First-principles data

bare (110) face of In0.5Ga0.5As, surface Ga atom (bonded to 3 As, and to F of the adsorbate; 0.4 Å below the adsorbate-free surface's top heavy atom) beside reacted XeF2 (split into Xe (with no bond to the surface), F (on Ga) and F (on As)), surface coverage 0.69 nm⁻²
functional: r2SCAN+rVV10
remark: the alloy is an ordered stand-in; other products may be lower
shortest Ga-As bond distance: 2.43 Å
d_max(Ga–As): 2.58 Å
Ga(surface)-F(adsorbate) bond distance: 1.78 Å